Simulation summary

When a peroxide defect formed by hole self-trapping (charge state +2) in low-density a-InGaZnO$_{4}$ (5.24 g/cm³) (in a few-Å radius around an O site at the VB edge, original nearest neighbors Ga 1.88 Å, Zn 1.90 Å, In 2.06 Å) is calculated with hybrid DFT (HSE06) (remark: a learned potential made the glass; not checked against measurements, and a related check on crystals missed; a single hole may be bound too weakly; one site in one model), the effective correlation energy U_eff is -0.40 eV.